First-principles data

| Formula | Symmetry | Theory | Remark | Formation energy [eV per atom] |
|---|---|---|---|---|
| potassium silver zinc sulfide KAgZnS2 | P2/c | AM05 | - | -0.67 |
| IrTeI | P3m1 | r²SCAN+D3(BJ) | - | -0.34 |
| TaSi3Ge4 | Pm | DFT-LDA | doubtful: it includes the strain energy of another functional's geometry | 0.40 |
| silver magnesium aluminum oxide AgMg2AlO4 | I-42m | GGA-PBEsol | - | -2.26 |
| MgCa2N6C6O6 | R-3 | GGA-PBEsol | - | -1.25 |
| barium titanium arsenide BaTiAs2 | P63/mmc | GGA-PBEsol | - | -0.93 |
| AlSeI | C2/m | rVV10 | - | -0.93 |
| intermetallic Pd2Cd5Ag | Cmmm | DFT-LDA | - | -0.24 |
| barium tantalum oxide BaTa2O6 | C2/m | GGA-PBEsol | - | -3.01 |
| magnesium cadmium zinc sulfide MgCdZnS3 | P63mc | GGA-PBEsol | - | -0.94 |
| ZrSnPtSe6 | Cm | DFT-LDA | doubtful: it includes the strain energy of another functional's geometry | -0.67 |
| intermetallic HfMnIrRh | F-43m | HSE06 hybrid DFT | - | -0.97 |
| Cs3SO4Br | P-43m | HSE06 hybrid DFT | - | -1.78 |
| intermetallic CrRu3 | Pm-3m | HSE06 hybrid DFT | doubtful: it includes the strain energy of another functional's geometry | 0.42 |
| Sn2F3I | Cmcm | PBEsol+D3 | doubtful: it includes the strain energy of another functional's geometry | -1.92 |
| Ca3Ba3SeS5 | Cm | HSE06 hybrid DFT | - | -2.24 |
| Pt2ZrHfS6Se2 | Cm | rev-vdW-DF2 | - | -1.12 |
| intermetallic Fe3Ni4Ga | P4/mmm | SevenNet-0 (machine-learned potential) | - | -0.12 |
| ZrGe2N4 | R3m | DFT-LDA | - | -0.72 |
| Ba2Ge3Sn | Pmm2 | PBEsol+D3(BJ) | - | -0.60 |
| calcium bismuth oxide Ca5Bi2O2 | P4/mmm | WC | - | -1.94 |
| GaIn3P3As | Cm | HSE06 hybrid DFT | - | -0.36 |
| zinc lanthanum ruthenium germanide ZnLaRu2Ge2 | P4mm | PET-OMat-S (machine-learned potential) | - | -0.41 |
| intermetallic Rh2CuAl3 | P-3m1 | DFT-LDA | - | -0.77 |
| zinc antimonide ZnSb2 | Pna21 | GGA-PBEsol | - | 0.02 |
| rubidium potassium gold phosphide RbK4AuP2 | R-3m | HSE06 hybrid DFT | - | -0.39 |
| lanthanum copper germanide LaCuGe | P-6m2 | GGA-PBEsol | - | -0.65 |
| intermetallic NiCu4 | I4/m | PET-OMat-S (machine-learned potential) | - | 0.00 |
| CsAg2Br3 | Immm | r2SCAN meta-GGA | - | -1.09 |
| calcium yttrium silver selenide Ca2YAgSe4 | P2/m | r²SCAN+D3(BJ)-ATM | - | -1.86 |
| CdZn3S2Se2 | Pm | DFT-LDA | doubtful: it includes the strain energy of another functional's geometry | -0.71 |
| rubidium lead antimonide Rb2PbSb2 | Ibam | r2SCAN meta-GGA | - | -0.39 |